Calculated properties

Sc2PdGa3 (space group Fmmm) by r2SCAN meta-GGA → wavelength of the dip in R(λ) 480 nm, reflectivity at the dip 45 %
SeBr2Cl3F6 (space group C2/m) by r2SCAN+rVV10 → wavelength of the dip in R(λ) 500 nm, reflectivity at the dip 22 %
TaMoIr2 (space group P4/mmm) by r2SCAN meta-GGA → wavelength of the dip in R(λ) 700 nm, reflectivity at the dip 51 %
SrMg2ZnIn (space group I4mm) by r2SCAN meta-GGA → wavelength of the dip in R(λ) 440 nm, reflectivity at the dip 49 %
Ba3AgZn2 (space group P4/mmm) by r2SCAN meta-GGA → wavelength of the dip in R(λ) 630 nm, reflectivity at the dip 42 %
Zr4N3 (space group I4/mmm) by r2SCAN meta-GGA → wavelength of the dip in R(λ) 490 nm, reflectivity at the dip 48 %
La6PTe3S2 (space group C2/m) by r2SCAN+rVV10 → wavelength of the dip in R(λ) 600 nm, reflectivity at the dip 12 %
Ca3Cu2In4 (space group C2/m) by r2SCAN meta-GGA → wavelength of the dip in R(λ) 410 nm, reflectivity at the dip 44 %
YAg2F6 (space group Immm) by r2SCAN meta-GGA → wavelength of the dip in R(λ) 670 nm, reflectivity at the dip 4 %
Ca3AuO (space group Pm-3m) by r2SCAN meta-GGA → wavelength of the dip in R(λ) 520 nm, reflectivity at the dip 8 %
VMnRuSi (space group F-43m) by r2SCAN meta-GGA → wavelength of the dip in R(λ) 410 nm, reflectivity at the dip 53 %
SrZrPt2Ga2 (space group P-3m1) by r2SCAN meta-GGA → wavelength of the dip in R(λ) 620 nm, reflectivity at the dip 38 %
BaSrCuGeSi2 (space group Fmmm) by r2SCAN meta-GGA → wavelength of the dip in R(λ) 440 nm, reflectivity at the dip 39 %
MgHfZn4 (space group P6/mmm) by r2SCAN meta-GGA → wavelength of the dip in R(λ) 450 nm, reflectivity at the dip 47 %
Ca2Pd4Ge3Bi (space group P-4m2) by r2SCAN meta-GGA → wavelength of the dip in R(λ) 420 nm, reflectivity at the dip 27 %
LaRh3P (space group I4mm) by r2SCAN meta-GGA → wavelength of the dip in R(λ) 570 nm, reflectivity at the dip 53 %
NiAu5Zn4 (space group P4/mmm) by r2SCAN meta-GGA → wavelength of the dip in R(λ) 440 nm, reflectivity at the dip 55 %
CaBe2Ge2 (space group P4/nmm) by r2SCAN meta-GGA → wavelength of the dip in R(λ) 630 nm, reflectivity at the dip 39 %
ScIrGa (space group Pnma) by r2SCAN meta-GGA → wavelength of the dip in R(λ) 550 nm, reflectivity at the dip 50 %
Ba2MgAu3Zn4 (space group P-4m2) by r2SCAN meta-GGA → wavelength of the dip in R(λ) 490 nm, reflectivity at the dip 55 %
PuBr2 (space group P-3m1) by r2SCAN+rVV10 → wavelength of the dip in R(λ) 420 nm, reflectivity at the dip 9 %
AgTa4Te8 (space group R-3m) by r2SCAN+rVV10 → wavelength of the dip in R(λ) 460 nm, reflectivity at the dip 30 %
CaNiAl2 (space group Cmcm) by r2SCAN meta-GGA → wavelength of the dip in R(λ) 550 nm, reflectivity at the dip 44 %
ZrRh2Zn (space group Fm-3m) by r2SCAN meta-GGA → wavelength of the dip in R(λ) 550 nm, reflectivity at the dip 33 %